| compound | symmetry | functional | formation enthalpy [eV atom⁻¹] |
|---|---|---|---|
| Cl1 H4 Tl1 | C2/m | r2SCAN+rVV10 | -0.35 |
| Ba1 N3 W1 | P21/c | r2SCAN | -0.79 |
| Ca1 Eu2 O6 Os1 | P21/c | r2SCAN | -2.64 |
| Bi7O6F9 | Aem2 | r2SCAN | -2.03 |
| Ag1 Au2 Ga2 La1 | P-3m1 | r2SCAN | -0.56 |
| Co1 Mn1 O6 Te1 | P42nm | r2SCAN+U | -1.46 |
| Mg14SiSb | P-6m2 | r2SCAN | -0.01 |
| La1 Np1 O6 Sr2 | P21/c | r2SCAN+U | -3.41 |
| Pd1 S5 V2 | C2/m | r2SCAN | -0.83 |
| Ga1 I6 In3 Tl2 | C2/m | r2SCAN+rVV10 | -0.51 |
| Cu1 Pr1 Se3 Sr1 | Pnma | r2SCAN+rVV10 | -1.78 |
| BaTbMn2O6 | Cmmm | r2SCAN+U | -2.75 |